Computed values

According to PBEsol, hexagonal Ca₂Cd₂AlAs in P6̄ has a formation energy of -0.52 eV per atom.
According to rVV10, monoclinic Sn₃Cd₃SeS₂Te₃ in Cm has a density of 6.056 g/cm³, a mean distance to the nearest neighbour of 2.921 Å, a lattice constant a of 7.445 Å, a lattice constant b of 12.85 Å, a lattice constant c of 7.427 Å and a β of the conventional cell of 109.8 °.